Q: What does r2SCAN give for Ga2Mg2Ca (space group I4/mmm, #139)?
A: The N(E_F) is 0.47 per eV per atom.